DFT results

Calculations on LiBeN in P4/nmm with Slack's formula on r2SCAN's elastic constants yield a lattice thermal conductivity at 300 K by Slack's formula of 36.1 W/(m K).